First-principles data

Calculations on intact adsorbed Hf(OtBu)4 on β-Si3N4(0001) (6.0 NH2/nm², 6.0 NH/nm²) (adsorbate coverage of 0.67 per nm²) with r2SCAN on r2SCAN+rVV10 geometries yield a change in vacuum level on adsorption (after minus before) of -0.35 eV.